First-principles data

crystal	system	theory	remark	log10 of the site-normalized net reaction rate in s⁻¹ at 150 °C, with competing channels neglected	log10 of the site-normalized net reaction rate in s⁻¹ at 250 °C, with competing channels neglected	log10 of the site-normalized net reaction rate in s⁻¹ at 350 °C, with competing channels neglected	log10 of the site-normalized net reaction rate in s⁻¹ at 450 °C, with competing channels neglected
methylated amorphous SiO2 (a model of SiOCH), with 2.8 Si-CH3 and 1.4 OH per nm², carrying the product of O-H* + Ru(EtCp)(dmpd) → O-Ru(EtCp)* + Hdmpd	reaction Ru(EtCp)* + H2 → RuH* + EtCpH, 1.45 nm² cell, gas at 10 Pa	transition-state theory on ωB97M-V//r2SCAN+rVV10	not checked against measurements; a structure isn't fully relaxed; from a constrained structure, not a true saddle; one patch of a glass that a learned potential made; the precursor's own reaction is doubtful; the slab may have a lower form; with estimated vibrations	-34.0	-26.0	-20.7	-16.8